First-principles data

At the r2SCAN+rVV10//rev-vdW-DF2 level, Ni(PF3)3(ads) on (Al,Ni)-terminated NiAl(110) with Al(CH3)(ads) already present at 4.9 nm⁻² (supercell area of 1.64 nm²) (remark: the same calculation in rev-vdW-DF2 missed its lab check on clean surfaces) shows a formation energy taking Ni(s), HF(g), PH3(g) and H2(g) as the reference states of -7.45 eV and a coverage-induced change in adsorption energy from the clean surface (positive if weaker) of 0.00 eV.

According to transition-state theory on rev-vdW-DF2//r2SCAN+rVV10, the reaction Hf(NMe2)4 → C8H23HfN4* + H* (by C-H scission; Hf(NMe2)4 = tetrakis(dimethylamido)hafnium) at a full inhibitor layer of chlorotrimethylsilane (bound by SiMe3Cl → SiC3H8Cl* + ½ H2; 1.9 per nm²) on bare Ru(0001) surface (cell footprint 1.57 nm², gas pressure set to 10 Pa) (remark: not checked against measurements; an unconfirmed saddle; assumes that the H is carried off; other bonds change too; the inhibitors move aside, over an unknown barrier; with estimated vibrations) has a log10(net TOF / s⁻¹) at 150 °C, without competing reactions of 4.1, a log10(net TOF / s⁻¹) at 250 °C, without competing reactions of 4.1 and a log10(net TOF / s⁻¹) at 350 °C, without competing reactions of 4.0.

At the rev-vdW-DF2//r2SCAN+rVV10 level, N2O/MgO(100), clean surface (molecular adsorption, coverage 0.71 nm⁻²) shows an E_ad (negative values indicate attraction to the surface) of -0.22 eV.

According to r²SCAN, zinc blende GaN with Si on 6.25% of the cation sites and compensating vacancies on 2.08% of the cation sites (stress-free, one quasi-random Ga44Si3N48 cell) (remark: not checked against measurements) has a cell parameter a of 4.477 Å.

According to PBEsol, wurtzite AlN containing 33.3 at.% lutetium relative to total cations (unstressed single-domain crystal, disorder represented by a single Al32Lu16N48 quasirandom cell) (remark: the same calculation in r2SCAN+rVV10 missed its lab check) has a piezoelectric strain constant d33 of 20.6 pm/V, a piezoelectric strain constant d31 of -8.2 pm/V, a piezoelectric strain constant d15 of -3.7 pm/V and a d33,f piezo coefficient of a clamped thin film (c-axis direction) of 10.79 pm/V.

At the harmonic transition-state theory on r2SCAN+rVV10//rev-vdW-DF2 level, the reaction cyclo[C(CH2CH3)CH2CH2CH2CH2]* → cyclo[C(CH2CH3)CH2CH2CH2CH]* + H* on Ni/Si-terminated NiSi(111) (remark: the same calculation in rev-vdW-DF2 missed its lab check on barriers) shows a log10 k_f(200 °C) in s⁻¹ of 0.4, a log10 k_f(300 °C) in s⁻¹ of 2.6, a log10 k_f(400 °C) in s⁻¹ of 4.1 and a log₁₀(k_−1/s⁻¹), reverse step, per site with θ = 1 for each reacting adsorbate, T = 300 °C of -1.8.

At the rev-vdW-DF2 level, BN(CH3)2* dissociation to N(CH3)2* + B* at the (110) surface of tungsten (remark: not checked against measurements) shows a reaction energy E_rxn, non-interacting separate adsorbates of 0.44 eV.

According to RPBE//rev-vdW-DF2, the reaction Ti(C6H6)2* → Ti(cyclo[CCHCHCHCHCH])(C6H6)* + H* on Al-terminated γ-TiAl(110) (remark: may include the slab's own magnetism; the barrier may be too low, as DFT didn't follow the whole path) has an E_a,app (from the gas-phase reactant) of 1.00 eV.

At the transition-state theory on r2SCAN+rVV10 level, the etch step NF3(g) → F (on 1 Si) + NF2 (near the surface, with no covalent bond to it) (NF3 breaking its N-F bond) on CoSi2(111) (Si/Co/Si top trilayer, no adsorbates) (1.10 nm² supercell) (remark: not checked against measurements; the path was followed in a higher electronic state) shows a lg(r/s⁻¹) per free surface site at 25 °C, starting from the gas at a pressure of 1 Torr of 0.5, a lg(r/s⁻¹) per free surface site at 250 °C, starting from the gas at a pressure of 1 Torr of 1.8, a lg(r/s⁻¹) per free surface site at 600 °C, starting from the gas at a pressure of 1 Torr of 2.6, a log10 of the rate constant (s⁻¹) from the adsorbed state at 25 °C of 8.5 and a log10 of the rate constant (s⁻¹) from the adsorbed state at 250 °C of 10.4.

According to transition-state theory on r2SCAN+rVV10, the reaction Zn-O + H2O → Zn-OH + H-O of one molecule with one Zn-O bond in InGaZnO4 in the amorphous state (one Zn–O bond (2.05 Å, chosen for a low saddle-point energy), Zn under attack 4-fold coordinated by O, leaving O shared by 2 Ga and 2 Zn at 99°, 113° and 126° to the bond) (remark: not checked against measurements; a learned potential made the glass; other bonds change too; rough, as the saddle's unstable mode wasn't resolved; no tunnelling or back reaction) has a log10 of the frequency factor in s⁻¹ at 25 °C, zero-point term included of 13.1, a log10 of the frequency factor in s⁻¹ at 400 °C, zero-point term included of 13.1 and a log10 of the frequency factor in s⁻¹ at 900 °C, zero-point term included of 13.1.

According to r²SCAN, an O atom (bonded to 1 In, 2 Ga and 1 Zn; 3.63 Å from the defect) at interstitial H (charge -1; as a hydroxyl; nearest metals Zn at 2.4 Å, Zn at 2.4 Å, In at 2.7 Å, In at 2.7 Å and Ga at 2.7 Å) in amorphous In-Ga-Zn oxide (In:Ga:Zn = 5:1:3) (remark: such values missed their lab check; a learned potential made the glass; it may ionize in a larger cell; metals trap two of the electrons, and in HSE06 such forms are almost never as stable as charge +1) has a C_Q(¹⁷O) of 3.23 MHz and an asymmetry η_Q of the quadrupole coupling tensor of 0.76.

According to HSE06 on r2SCAN geometries, a Zn atom (bonded to 4 O; 3.43 Å from the defect) at interstitial H (charge -1; as H on metal; nearest metals Zn at 1.7 Å, In at 1.9 Å, Zn at 2.7 Å, Ga at 2.9 Å and Zn at 3.4 Å) in amorphous In-Ga-Zn oxide (In:Ga:Zn = 1:1:2) (remark: such values missed their lab check; a learned potential made the glass; usually not the lowest form at this charge; includes a lasting rearrangement of the glass) has an electric quadrupole interaction constant C_Q(⁶⁷Zn) of 20.9 MHz.

At the HSE06 level, the (O_N–C_Si) defect complex in β-Si3N4 (P63/m, #176) (charge -2, spin 1/2, on the N site with 3 Si at a mean 1.74 Å, about C1 symmetry, nucleus: Si with 1 O at 1.64 Å, 3 N at 1.75 to 2.08 Å and 1 C at 1.95 Å, 1.95 Å from the atom with the most spin) (remark: the isotropic part lacks core polarization) shows a ²⁹Si A-tensor principal component of least magnitude of 34.5 MHz, a ²⁹Si A-tensor principal component of second-largest magnitude of 35.7 MHz and a largest-magnitude principal value of the ²⁹Si hyperfine tensor of 40.0 MHz.

At the HSE06 on r2SCAN geometries level, hydrogen interstitial at the C-core Lomer edge dislocation in SiC (F-43m, #216) (Burgers vector 1/2⟨110⟩, line along ⟨110⟩, glide plane (001), core structure: 5/7 ring, one defect per 12.3 Å of line) (remark: the same calculation in r2SCAN missed its lab check in Si; the crystal between the cell's cores is strongly sheared) shows a dislocation binding energy for a Fermi level 0.34 eV above the valence band maximum, positive if attractive of 1.26 eV and a dislocation binding energy for a Fermi level 2.18 eV above the valence band maximum, positive if attractive of 1.08 eV.

According to LAK on r2SCAN geometries, As-doped 4H-SiC (P6₃mc, 1.3×10²¹ cm⁻³, 2.78% of Si sites substituted) (charge-neutral periodic doping, quasicubic site bonded to 4 carbon atoms, cell fixed to the undoped r2SCAN lattice, dopant site symmetry 3m, no spin-orbit interaction) (remark: the same calculation in HSE06 missed its lab check; another form is close in energy, and other methods may prefer it) has a height of the Fermi level above the valence band top of 3.299 eV, an electron conductivity effective mass of 0.470 m₀ and an unscreened Drude plasma energy of 1.99 eV.

According to HISS, a vacant O site near the interface of orthorhombic-phase Hf0.5Zr0.5O2(100) on amorphous SiO2 (3.0 Å into the orthorhombic Hf0.5Zr0.5O2 from interface 1, at a site bonded to 2 Hf + 2 Zr, Fermi level at the VBM of orthorhombic Hf0.5Zr0.5O2, against O2 molecules) (remark: one site in one model; a nearby site is lower; a lower state of another sort isn't counted; not checked against measurements) has an E^f (q = +2) of -2.91 eV.

At the r2SCAN+rVV10 level, the reaction Ru(tmm)(CO)3 → Ru(tmm)(CO)2* + CO (Ru(tmm)(CO)3 = tricarbonyl(trimethylenemethane)ruthenium) on amorphous Si2N2O with 1.7 NH2, 3.4 OH and 3.4 NH per nm² (1.18 nm² cell) (remark: its edge-sharing tetrahedra may be unusually reactive; one patch of a glass that a learned potential made; the slab has a lower form) shows a newly formed Ru-O bond length in the product of 2.25 Å.

At the r2SCAN+rVV10 level, polar Pca2₁ ZrO2 containing Y on 6.25% of cation sites together with compensating O-site vacancies on 1.56% of O sites ((001) film, +1% epitaxial strain, one Zr30Y2O63 SQS supercell) shows a cell volume per cation of 34.73 Å^3, a mean polar displacement of the anions from their fluorite sites of 0.260 Å and an in-plane film stress, averaged over the two in-plane directions (tensile > 0) of 4.1 GPa.

According to ωB97X-D3(BJ), the gas-phase reaction Ru(cyclo[CHCHCHCHN])(EtCp) + Si(OH)4 → Ru(OSi(OH)3)(EtCp) + cyclo[CHCHCHCHNH] (second reactant: a molecular model of a silanol, in a model with no Si-H; surface modeled: silica) has a ΔS‡ (298 K, 1 bar, singlet path, vs. separated reactants) of -182.5 J/(mol K) and a zero-point vibrational energy contribution to the enthalpy of activation from separated reactants along the singlet path of -6.9 kJ/mol.

According to PBEsol ΔSCF on r2SCAN+rVV10 geometries, an F atom (bonded to C, and to Ti of the surface) of intact adsorbed hexafluoroacetylacetone (enol) on clean C54-TiSi2(001) (surface coverage 0.64 nm⁻²) (remark: not checked against measurements; the thin slab distorts; the surface is metastable, as it has a lower form) has a core-level F 1s binding-energy shift (relative to F bonded to C in gaseous Hhfac, 1.34 Å from its heavy neighbour, after adding the adsorbate-free surface's work function) of -2.38 eV.

At the PBEsol level, a N_As center in ZB InAs (neutral charge state) shows a separation between the nitrogen atom and each of its 4 nearest indium atoms of 2.28 Å.

At the HSE06 level, Cr on Mg's site in MgAl2O4 spinel (Fd-3m) (remark: less sure for a partly filled d or f shell; a charge may not be stable; the carriers may be the host's own; the host's gap may be too narrow; this method missed its lab check) shows a charge-state transition level (3+/2+) referenced to the VBM of 0.05 eV and a charge-state transition level (3+/2+) under the CBM of 7.13 eV.

At the HSE06 on r2SCAN geometries level, an O atom (bonded to 4 Zn; 3.07 Å from the defect) at an O vacancy holding one H (charge +1; as H on metal; the missing O was bonded to 1 In and 3 Zn; nearest metals In at 2.0 Å, Zn at 2.1 Å, Zn at 2.2 Å, Zn at 2.7 Å and Zn at 3.2 Å) in amorphous In-Ga-Zn oxide (In:Ga:Zn = 3:1:1) (remark: such values missed their lab check; a learned potential made the glass; the sign means little, as η is near 1) shows a C_Q(¹⁷O) of -0.88 MHz.

According to LAK on r2SCAN geometries, a Zn atom (bonded to 4 O; 3.48 Å from the defect) at an O vacancy (charge +2; the missing O was bonded to 1 In, 1 Ga and 1 Zn; nearest metals In at 2.8 Å, Zn at 2.9 Å, Ga at 3.1 Å, In at 3.3 Å and Ga at 3.5 Å) in amorphous phase of In-Ga-Zn-O with 2:3:1 cation stoichiometry (remark: such values missed their lab check; a learned potential made the glass; includes a lasting rearrangement of the glass) has an electric quadrupole interaction constant C_Q(⁶⁷Zn) of 21.1 MHz.